Calculated properties

We ran DFT-HSE06 on TaPtAl (F$\bar{4}$3m, No. 216) and found that its calculated lowest direct bandgap is 1.21 eV.
When Mg$_2$Pt$_{13}$Ag$_5$ (R$\bar{3}$m, No. 166) is calculated with DFT-r2SCAN, the net spin moment is 0.00 μ_B/atom.
When KSc$_6$Zr$_2$N$_9$ (P6$_3$/mmc, No. 194) is calculated with DFT-r2SCAN, the ρ$_{calc}$ is 4.63 g/cm3, the decomposition energy (negative if stable) is 5 meV atom⁻¹ and the energy of cohesion is 6.37 eV atom⁻¹.
When Sr(VO)$_2$(AsO$_4$)$_2$ (P2$_1$2$_1$2$_1$, No. 19) is calculated with r2SCAN+U, the K$_0$ is 87 GPa.
When ordered Mg$_{0.75}$Hg$_{0.25}$Se (Pmn2$_1$, No. 31) is calculated with derived from HSE06, and from the study of doping limits (r2SCAN+rVV10, against HSE06's band edges), the width of the Fermi-level window between the doping limits is 2.20 eV.
We ran r2SCAN+rVV10 on interstitial Ag in MgHg2CdTe4 (I-42m) and found that its relaxation volume of one Ag interstitial is 17.9 Å^3 and its net cell magnetic moment change ΔM for one added Ag atom is 0.00 μB.
When a CuAl(100) slab (Pnma, No. 62) is calculated with DFT-r2SCAN, the γ$_{surf}$ is 1.29 J/m².
When a Ga$_{16}$As$_{15}$I(10$\bar{1}$0) slab (P3m1, No. 156) is calculated with DFT-r2SCAN (remark: may be polar), the γ$_{surf}$ is 0.48 J/m².
When Hf$_5$Sn$_2$B$_8$ (P$\bar{6}$m2, No. 187) is calculated with DFT-r2SCAN, the V/N is 12.6 Å3/atom.
When Eu$_3$ClF$_6$ (P6$_3$/m, No. 176) is calculated with DFT-r2SCAN, the shear elastic modulus is 32 GPa and the Young's modulus is 83 GPa.
When the (111) surface of Rb2Ba3GaTa3O13 (Cmcm) is calculated with r2SCAN+rVV10, the ionization potential (IP) is 4.16 eV.
We ran r2SCAN+rVV10 on zinc tungstate (ZnWO$_4$) (P2/c, No. 13) and found that its net spin moment is 0.00 μ_B/atom.
We ran RPBE on a PrNiRhAs$_2$(112) slab (P4/nmm, No. 129) and found that its adsorption energy of intact CO$_2$ (RPBE) is -0.55 eV.
We ran DFT-r2SCAN on the (0001) surface of Pt8Hg (P-3m1) and found that its E$_{vac}$ − E$_F$ is 5.27 eV.
When a Fe$_5$GeSi$_2$(011) slab (Cmcm, No. 63) is calculated with DFT-r2SCAN, the E$_{vac}$ − E$_F$ is 4.50 eV.
We ran DFT-r2SCAN on AgAuO2 (P21/c) and found that its ρ$_{calc}$ is 9.68 g/cm3, its decomposition energy (negative if stable) is -44 meV atom⁻¹ and its energy of cohesion is 3.18 eV atom⁻¹.